Simulation summary

Calculations on the point defect Cl_S (site 2 of 2) in a sheet of CuNiS4 (sublattice concentration 1/24) with AM05 yield an electron work function of 5.17 eV.
With r²SCAN, we obtain for the (11-20) surface plane of BaRh2Zn (R-3m, #166) (thickness t = 11.1 Å) an electron work function of 3.25 eV.